Calculated properties

1. m-phase ZrO2 (P21/c) containing calcium at 6.25% and molybdenum at 6.25% of all cations, fully relaxed, single Zr28Ca2Mo2O64 SQS: HSE06 on r2SCAN+rVV10 geometries (remark: not checked against measurements) energy difference from the polar Pca2_1 phase, E − E(Pca2_1) -44.5 meV per formula unit
2. ZrO2:La,H (antipolar Pbca, La = 3.12% of cations, H = 1.56% of anions), fully relaxed, single Zr31LaO63H SQS: HSE06 on r2SCAN+rVV10 geometries (remark: not checked against measurements) energy difference from the polar Pca2_1 phase, E − E(Pca2_1) -4.4 meV per formula unit
3. m-phase ZrO2 (P21/c) containing barium at 3.12% and tungsten at 3.12% of all cations, fully relaxed, single Zr30BaWO64 SQS: LDA (remark: not checked against measurements) energy difference from the polar Pca2_1 phase, E − E(Pca2_1) -29.6 meV per formula unit
4. P42/nmc tetragonal ZrO2:(V,N), V on 3.12% of cation sites, N on 1.56% of anion sites, fully relaxed, single Zr31VO63N SQS: r2SCAN (remark: the same calculation in r2SCAN+rVV10 missed its lab check) energy difference from the polar Pca2_1 phase, E − E(Pca2_1) 18.5 meV per formula unit
5. (Mg, Nb):HfO2, antipolar orthorhombic Pbca, Mg/(all cations) = 3.12%, Nb/(all cations) = 6.25%, fully relaxed, single Hf29Nb2MgO64 SQS: PBEsol (remark: not checked against measurements) energy difference from the polar Pca2_1 phase, E − E(Pca2_1) -15.8 meV per formula unit
6. monoclinic (P21/c) Hf0.5Zr0.5O2 with Ba on 3.12% of the cation sites and Ta on 6.25% of the cation sites, stress-free, one quasi-random Zr15Hf14Ta2BaO64 cell: r2SCAN (remark: not checked against measurements) energy difference from the polar Pca2_1 phase, E − E(Pca2_1) -46.9 meV per formula unit
7. monoclinic (P21/c) Hf0.75Zr0.25O2 with Ga on 12.5% of the cation sites and compensating vacancies on 3.12% of the O sites, stress-free, one quasi-random Hf21Zr7Ga4O62 cell: r2SCAN+rVV10 (remark: not checked against measurements) energy difference from the polar Pca2_1 phase, E − E(Pca2_1) -17.5 meV per formula unit
8. strontium-doped tetragonal Hf0.25Zr0.75O2 (space group P42/nmc) with Sr on 6.25% of its cation sites and compensating vacancies on 3.12% of its O sites, fully relaxed, single Zr23Hf7Sr2O62 SQS: PBEsol (remark: the same calculation in r2SCAN+rVV10 missed its lab check; the tetragonal cell is distorted, and is tetragonal only on average; nearer to cubic than to tetragonal) energy difference from the polar Pca2_1 phase, E − E(Pca2_1) -27.3 meV per formula unit
9. antipolar orthorhombic Pbca Hf0.25Zr0.75O2 with an aluminum cation fraction of 6.25% and a compensating oxygen-vacancy concentration of 1.56% of O sites, fully relaxed, single Zr23Hf7Al2O63 SQS: HSE06 on r2SCAN+rVV10 geometries (remark: not checked against measurements) energy difference from the polar Pca2_1 phase, E − E(Pca2_1) 12.5 meV per formula unit
10. non-polar Pbcn phase of HfO2 with 3.12% of the cations replaced by Mg and 3.12% by Mo, fully relaxed, single Hf30MgMoO64 SQS: LDA (remark: not checked against measurements) energy difference from the polar Pca2_1 phase, E − E(Pca2_1) 105.7 meV per formula unit
11. non-polar Pbcn phase of HfO2 with 3.12% of the cations replaced by La and 3.12% by P, fully relaxed, single Hf30LaPO64 SQS: r2SCAN (remark: not checked against measurements) energy difference from the polar Pca2_1 phase, E − E(Pca2_1) 20.3 meV per formula unit
12. m-phase HfO2 (P21/c) containing strontium at 6.25% and molybdenum at 6.25% of all cations, fully relaxed, single Hf28Sr2Mo2O64 SQS: r2SCAN+rVV10 (remark: not checked against measurements) energy difference from the polar Pca2_1 phase, E − E(Pca2_1) -21.4 meV per formula unit
13. Si/Ce co-doped tetragonal Hf0.5Zr0.5O2 (P42/nmc) with 3.12% Si and 3.12% Ce on the cation sites, fully relaxed, single Hf15Zr15SiCeO64 SQS: r2SCAN+rVV10 (remark: this method missed its lab check; the tetragonal cell is distorted, and is tetragonal only on average) energy difference from the polar Pca2_1 phase, E − E(Pca2_1) -3.5 meV per formula unit
14. La/Mo co-doped tetragonal Hf0.5Zr0.5O2 (P42/nmc) with 12.5% La and 6.25% Mo on the cation sites, fully relaxed, single Hf13Zr13La4Mo2O64 SQS: r2SCAN (remark: the same calculation in r2SCAN+rVV10 missed its lab check; the tetragonal cell is distorted, and is tetragonal only on average) energy difference from the polar Pca2_1 phase, E − E(Pca2_1) -22.7 meV per formula unit